DFT results

[r2SCAN] orthorhombic Ti₂RhPt₅ (Pbam): plasma frequency = 3.30 eV, root-mean-square Fermi velocity = 3.63 ×10⁵ m/s, figure of merit ρ_0λ = 19.2 ×10⁻¹⁶ Ω m², lowest plasma frequency ω_p = 3.22 eV, Drude plasma energy (maximum over directions) = 3.40 eV, ρλ product along the best axis = 17.6 ×10⁻¹⁶ Ω m²
[r2SCAN] orthorhombic Y₄Ni₂C₅ (Pmm2): N_4d(E_F) of Y in states/(eV·Y atom) = 0.32, N_3d(E_F) of Ni in states/(eV·Ni atom) = 0.20, N_2p(E_F) of C in states/(eV·C atom) = 0.15